DFT results

Ti on W's site in 2H-WSe2 (space group P63/mmc) (2H polytype, at the measured lattice, charge 0, atom: Se with 1 Ti at 2.52 Å and 2 W at 2.52 Å, 2.5 Å from the defect) was studied in DFT (r2SCAN) (remark: the ground state's spin is unsure), where its Se Bader charge q (ground state) equals -0.63 e.